When RhIn2 (P-62m) is calculated with HSE06, the calculated E$_{gap}$ is 0.00 eV.